DFT results

[r²SCAN] Zr5TaN6 (C2/m), dilute O solute: solution energy of O on the N site = -3.72 eV, solution energy of O on the N site at saturation = 1.11 eV, ΔV per O-for-N substitution = 1.0 Å³
[r²SCAN] wurtzite beryllium selenide: CBM effective mass = 0.39 m0